Q: What does r2SCAN+rVV10 give for a surface Al atom (bonded to 6 Ni and 2 Al, and to F of the adsorbate; 0.2 Å above the adsorbate-free surface's top heavy atom; one of 2 alike) beside intact adsorbed TaF5 on bare NiAl(110) (coverage 1.08 per nm²)?
A: The distance from Al to its nearest bonded Ni neighbour is 2.49 angstrom, the max. Al-Ni bond distance is 2.67 angstrom, the shortest Al–Al bond length is 2.88 angstrom, the d$_{max}$(Al–Al) is 2.89 angstrom and the Al(surface)-F(adsorbate) bond distance is 1.80 angstrom.